First-principles data

r²SCAN predicts that monoclinic HfZr2N3(010) surface (C2/m, #12) (thickness t = 14.4 Å) has a DOS within ~0.2 eV of EF of 0.345 states/eV per atom.

PBEsol predicts that orthorhombic GeSc2Se2Te2(010) surface (Imm2, #44) (thickness t = 8.5 Å) has a nearest-neighbor distance averaged over all atoms of 2.658 Å, a vertical distance between the film's topmost and bottommost nuclei of 6.253 Å and a shortest interatomic distance of 2.580 Å.

PBEsol gives Ga substituting for Ge (4-fold site) in LaRhGe3 (I4mm) (1 in 15) a substitutional energy of -0.01 eV.

LDA gives Sn2GeSi (P3m1) an a-axis length of 4.214 Å and a lattice parameter c of 14.03 Å.